Calculated properties

compound & space group & functional & calculated energy gap [eV] \\
\hline
trigonal sodium barium orthovanadate & #156 & DFT-r2SCAN & 4.10 \\
triclinic Li4 Mo1 O5 & #2 & DD-r²SCANH with spin-orbit coupling & 5.21 \\
AgTi2TaS6 & P3m1 & DFT-HSE06 & 0.00 \\
monoclinic Ba3 N3 Rb1 Te3 & #10 & DD-r²SCANH with spin-orbit coupling & 2.99 \\